Computed values

According to scalar-relativistic LDA, a pair of neutral Ge and Sr atoms in vacuum (lowest-energy electronic solution found, vs. two non-interacting atoms) (remark: not checked against measurements) has an interaction potential at an internuclear distance of 2.2 Å of 0.188 eV, an interaction potential at an internuclear distance of 2.4 Å of -0.949 eV and an interaction potential at an internuclear distance of 2.6 Å of -1.650 eV.